## WMoS2Te2, sheet
GGA-PBEsol results
ionisation energy: 5.12 eV

## BiSbTe3, sheet
MS2 results
ionisation energy: 5.18 eV

## Ga1 Ge1 Sb1 Te4, 2D form, in-plane ε_xx = ε_yy = +1.2%
GGA-PBEsol results
remark: doubtful
ionisation energy: 4.45 eV

## O1 Zn1, 2D form
HSE results
ionisation energy: 5.06 eV

## S2 Ti1, 2D form
GGA-PBE results
ionisation energy: 5.83 eV

## Bi2 S1 Te2, 2D form
GGA-PBE results
remark: doubtful
ionisation energy: 6.18 eV

## Pb2 S1 Se1, 2D form
DFT-LDA results
remark: doubtful
ionisation energy: 4.68 eV

## In1 Sb1 Se2 Te1, 2D form
PBE+D3 results
remark: doubtful
ionisation energy: 5.15 eV

## Cl2 Co1, 2D form
r2SCAN+rVV10 results
ionisation energy: 6.87 eV

## InSbSeTe2, sheet, on the lattice of BiSbSeTe2
HSE results
ionisation energy: 5.38 eV

## Sc2 Se1 Te2, 2D form
HSEsol results
remark: doubtful
ionisation energy: 5.77 eV

## O1 Sn1, 2D form, at the lattice parameters of PbO
r²SCAN results
ionisation energy: 5.58 eV

## W3S4Se2, sheet
GGA-PBEsol results
remark: doubtful
ionisation energy: 5.28 eV

## Br1 Ge2 P1, 2D form, in-plane ε_xx = ε_yy = +1%
optB88-vdW results
ionisation energy: 5.75 eV

## Bi2 Mn1 Te4, 2D form
GGA-PBEsol results
ionisation energy: 4.71 eV

## Cl1 In1 O1, 2D form, in-plane ε_xx = ε_yy = -1.2%
GGA-PBE results
ionisation energy: 7.66 eV